crystal & system & theory & remark & spin-up minus spin-down electron count in the atom's Voronoi cell [electrons] \\
\hline
ZB gallium monoarsenide & Ga–Ga defect pair (Ga_As–Ga_As), charge +1, spin 1/2, about Cs symmetry, nucleus: Ga with 4 As at 2.44 to 2.45 Å, 5.72 Å from the atom with the most spin, mean of 2 alike & r2SCAN on HSE06 geometries & the ground state is unsure & 0.021 \\